Calculated properties

ωB97M-V//r²SCAN+rVV10 gives SiMe3(NHSiMe3) adsorbed on fluorinated bixbyite In2O3(111), with 3.4 bridging F per nm² (coverage 0.56 × 10¹⁴ cm⁻², molecular state) (remark: not checked against measurements) an adsorption energy E<sub>ads</sub> (negative = exothermic) of -1.20 eV.
HSE06 hybrid DFT predicts that the N<sub>i</sub>–Nb<sub>Hf</sub> center in m-hafnium oxide (ground-state configuration in each charge state) (remark: the pair may not be bound; not checked against measurements) has a (3+/2+) triple donor level above the valence band of 1.59 eV, a pressure coefficient of the (+3/+2) transition level relative to the valence band maximum of -9 meV/GPa and a ∂(E<sub>CBM</sub> − ε(+3/+2))/∂P of 10 meV/GPa.
G0W0@ωB97X-D3(BJ)//ωB97X-D3(BJ) predicts that gaseous PMe2(NEt2) (name: (diethylamino)dimethylphosphine) has a negative of the energy of occupied level 1 relative to vacuum, counted from the highest, degenerate levels grouped of 8.3 eV, a negative of the energy of occupied level 2 relative to vacuum, counted from the highest, degenerate levels grouped of 8.5 eV, a negative of the energy of occupied level 3 relative to vacuum, counted from the highest, degenerate levels grouped of 11.8 eV, a negative of the energy of occupied level 4 relative to vacuum, counted from the highest, degenerate levels grouped of 11.8 eV, a negative of the energy of occupied level 5 relative to vacuum, counted from the highest, degenerate levels grouped of 12.3 eV and a negative of the energy of occupied level 6 relative to vacuum, counted from the highest, degenerate levels grouped of 13.0 eV.
r²SCAN+rVV10 predicts that a shorted capacitor of wurtzite Al0.67Sc0.33N (0001) between Mo(110) electrodes (8 cation planes thick, ordered alloy with zigzag chains of the rarer cation, bcc Mo strained to fit the film, abrupt single-domain model, polarized from bottom to top, with one N vacancy in the layer of cation plane 5 from the bottom, one per 83 Å², neutral cell, planes counted from the interface that the polarization points away from) (remark: not checked against measurements) has a band shift ΔE in cation layer 7 (defective minus pristine, Fermi levels aligned) of -0.19 eV and a band shift ΔE in cation layer 8 (defective minus pristine, Fermi levels aligned) of -0.06 eV.
r2SCAN meta-GGA predicts that O diffusion along the Σ13 (431)[-111] symmetric tilt grain boundary in fcc Cu (remark: this method missed its lab check) has a solute segregation energy from the preferred site in bulk copper (negative for binding) of -1.21 eV.
r²SCAN+rVV10 predicts that the reaction Sb(CH3)3(g) → Sb(CH3)2* + CH3* (dissociative adsorption; Sb(CH3)2 goes to the P atom and CH3 to the Ga atom) at the two atoms of one dimer (bare Ga and bare P) on clean mixed-dimer GaP(001)-2×4 (2.36 nm² surface cell) (remark: its k-points omit Γ, so the gap may be too wide) has an E<sub>HOMO</sub> − E<sub>vac</sub> of the slab before the reaction step of -4.89 eV and a lowest unoccupied eigenvalue of the slab prior to the step (E<sub>vac</sub> = 0) of -3.41 eV.
HSE06-D3(BJ) on r²SCAN+rVV10 geometries predicts that a parallel bilayer of WSi2N4 in AbBcBbA AbBcBbA stacking (under a normal load of 2 GPa, stacking sequence read from the bottom, uppercase = anion) (remark: not checked against measurements; sensitive to the layer spacing, which this method didn't relax) has an energy (enthalpy) relative to AbBcBbA BcCaCcB stacking of 132.61 meV per unit cell.
r²SCAN+rVV10 gives an O vacancy with 2 N in place of 2 O beside it near the interface of amorphous HfO2 on monolayer WS2 (d<sub>int</sub> = 1.1 Å (in a-HfO<sub>2</sub>, from interface #1)) (remark: one site in one model; a metastable level in HSE06; involves a charge at which two N have bonded as N2 or its anion; a nearby site is lower; a lower state of another sort isn't counted; includes a wider rearrangement of the stack; the same calculation in HSE06 missed its lab check) a +3/+2 transition energy above the valence-band top of single-layer WS<sub>2</sub> of 0.98 eV.
r2SCAN meta-GGA gives a C dangling bond (backed by three Si, a C adatom over a second-layer C) near the interface of SiO2 on the polar faces of 4H-SiC (model 2) (0.5 Å into the amorphous SiO2 from interface 1, the Si face, (0001), of 4H-SiC against SiO2, total charge 0, reaction: C• + H2 → C-H + H) (remark: one path at one site in one model; the released atom ends up bonded, not free; the same calculation in HSE06 missed its lab check) a relative energy of the initial state (zero: separated neutral dangling bond and H<sub>2</sub> gas molecule) of 0.41 eV, a transition-state energy relative to the isolated neutral dangling bond and gas-phase H<sub>2</sub> of 0.65 eV and a ΔE<sub>FS</sub> vs. DB⁰ + H<sub>2</sub>(g) of -2.25 eV.
transition-state theory on PBEsol with r²SCAN+rVV10's prefactor predicts that a lone Cu adatom on 3% biaxially compressed Al(111) (remark: not checked against measurements; the prefactor is assumed, and may be tenfold off) has a k<sub>ex</sub> per path, adatom ↔ surface atom (T = 25 °C) of 5000 s⁻¹, a k<sub>ex</sub> per path, adatom ↔ surface atom (T = 100 °C) of 280000 s⁻¹, a k<sub>ex</sub> per path, adatom ↔ surface atom (T = 250 °C) of 2.6e+07 s⁻¹ and a k<sub>ex</sub> per path, adatom ↔ surface atom (T = 400 °C) of 3.3e+08 s⁻¹.
ωB97M-V/SMD//B3LYP-D4 predicts that reaction of aqueous HF and H<sub>3</sub>O⁺ with the B(NH<sub>2</sub>)<sub>2</sub>–NHB(NH<sub>2</sub>)<sub>2</sub> cluster (BN model) breaking the B–N bond (associative mechanism, 3 additional explicit waters, preformed etchant complex at 1 mol/L) (remark: this method missed its lab check; probably overstates the barrier, as another protonated group would leave first) has a free energy of activation ΔG<sub>act</sub> (25 °C, max. rise from reactants or any prior minimum) of 75.2 kJ/mol and a base-10 logarithm of the per-bond Eyring rate in s⁻¹ at 25 °C and a pre-associated etchant concentration of 1 mol L⁻¹ of -0.4.
HSE06 ΔSCF on r²SCAN geometries predicts that a Ga atom (neighbours O at 1.84, 1.86, 2.08 and 2.18 Å; H at 1.54 Å; nearest metal Ga at 3.08 Å; 1.54 Å from the defect) at an O vacancy with two H 3.5 and 4.1 Å away (charge 0; as two H on metals; the missing O was bonded to 1 In and 2 Ga; the metals nearest to the vacant site are Ga at 2.0 Å, In at 2.0 Å, Ga at 2.3 Å, In at 3.0 Å and In at 3.5 Å) in amorphous In-Ga-O with In:Ga = 1:2 (remark: not checked against measurements; a learned potential made the glass) has a Ga 2p core-level binding energy shift relative to the Ga average in the defect-free film of -0.18 eV.